Computed values

compound & symmetry & system & theory & remark & maximum zone-center phonon frequency (no LO-TO splitting) [cm⁻¹] & lab value \\
\hline
ZnSiN₂ & R3m & biaxial ε∥ = -0.8%, (0001) plane & PET-MAD-S 1.6+D3(BJ) (machine-learned potential) & without LO-TO splitting & 1032 & - \\
InBN₂ & P3m1 & - & PBE & without LO-TO splitting & 1121 & - \\
AlFeLa₂O₆ & P4/mmm & - & PET-OMat-S (machine-learned potential) & without LO-TO splitting & 679 & - \\
TiSi₃C₄ & P-4m2 & - & MACE-MPA-0 (machine-learned potential) & without LO-TO splitting & 727 & - \\
rock-salt NbC & - & - & rev-vdW-DF2 & without LO-TO splitting & 529 & zone-centre TO phonon 17 THz (zone-centre optical mode, TO and LO not distinguished) \\
Sc2GaN3 & P-3m1 & - & vdW-DF-C09 & without LO-TO splitting & 649 & - \\
MoZrTi₂Si₄ & C2/m & - & MACE-MPA-0 (machine-learned potential) & without LO-TO splitting & 391 & - \\
Cd₃Nb₂P₄ & P-43m & - & MACE-MPA-0 (machine-learned potential) & without LO-TO splitting & 280 & - \\